Calculated properties

DFT (PBEsol) gives SrGeH6 [R-3m] a G<sub>Hill</sub> of 22.48 GPa, a Young's modulus (Voigt–Reuss–Hill average) of 57.56 GPa, a C11 of 82.06 GPa, a C12 of 21.98 GPa and a C13 of 10.78 GPa.